Computed values

Cs2MgCl4 (100) surface (I4/mmm), 12.6 Å slab | HSE06 | ionization energy 6.56 eV
Ga2AlP2Sb (Cm), (010) surface, 8.0 Å film | PBEsol+D3(BJ) | ionization energy 5.20 eV
CaTiN2 (Pmmn), (100) surface, 3.6 Å film | optB88-vdW | ionization energy 3.65 eV
Al2BP3, (100) film, about 7 Å thick (on the ordered crystal's own axes), with N for the outermost P | PBEsol | ionization energy 4.82 eV
BiSbSeTe2 (R-3m), 2D form, 1L | HSE06+D3(BJ) (remark: doubtful) | ionization energy 5.46 eV
SrNiF4 (010) surface (Cmc21), 7.2 Å slab | HISS (remark: not the ground state) | ionization energy 8.70 eV
GeAs2 (Pbam), 2D form, 1L | LDA | ionization energy 5.34 eV
Mg3S2Se (010) surface (Immm), 13.2 Å slab | LDA | ionization energy 5.24 eV
CsAgTeCl6 (11-20) surface (P312), 6.9 Å slab | r2SCAN | ionization energy 6.67 eV
Sn2S3Te (C2/m), 2D form, 1L | HSE03 | ionization energy 6.31 eV
α-cristobalite SiO2 (001) surface (P41212), 12.3 Å slab | SCAN+rVV10 | ionization energy 8.35 eV; vs measured: SiO2 (amorphous): ionisation energy = 9.4 eV
BaCu2HfSe4 (001) surface (I222), 12.7 Å slab | r2SCAN | ionization energy 5.27 eV